DFT results

[DFT-r2SCAN] La3Mg2Pd4 (C2/m): interband ε2 (0.5 eV) = 69, interband ε2 (0.75 eV) = 55, interband ε2 (1 eV) = 39, interband ε2 (1.25 eV) = 26, interband ε2 (1.5 eV) = 18, interband ε2 (2 eV) = 12
[DFT-r2SCAN] C2 N1 Nb8 (C2/m): interband ε2 (0.5 eV) = 63, interband ε2 (0.75 eV) = 52, interband ε2 (1 eV) = 43, interband ε2 (1.25 eV) = 35, interband ε2 (1.5 eV) = 31, interband ε2 (2 eV) = 25
[DFT-r2SCAN] Nb-V-Pd compound NbVPd2 (P4/mmm): interband ε2 (3 eV) = 16, interband ε2 (5 eV) = 10
[DFT-r2SCAN] Y2Ru2Sn2C (yttrium ruthenium tin carbide) (C2/m): interband ε2 (0.5 eV) = 38, interband ε2 (0.75 eV) = 32, interband ε2 (1 eV) = 26, interband ε2 (1.25 eV) = 18, interband ε2 (1.5 eV) = 16, interband ε2 (2 eV) = 14
[r2SCAN+rVV10] AgCdSb (F-43m): interband ε2 (3 eV) = 15, interband ε2 (5 eV) = 4.5
[DFT-r2SCAN] GdMnGe (gadolinium manganese germanide) (Pnma): interband ε2 (0.5 eV) = 35, interband ε2 (0.75 eV) = 34, interband ε2 (1 eV) = 24, interband ε2 (1.25 eV) = 23, interband ε2 (1.5 eV) = 18, interband ε2 (2 eV) = 19
[DFT-r2SCAN] CuAuIn (Imma): interband ε2 (0.5 eV) = 69, interband ε2 (0.75 eV) = 66, interband ε2 (1 eV) = 47, interband ε2 (1.25 eV) = 32, interband ε2 (1.5 eV) = 21, interband ε2 (2 eV) = 19
[DFT-r2SCAN] In-Ga-Bi compound In9Ga2Bi (P4/mmm): interband ε2 (3 eV) = 6.4, interband ε2 (5 eV) = 1.3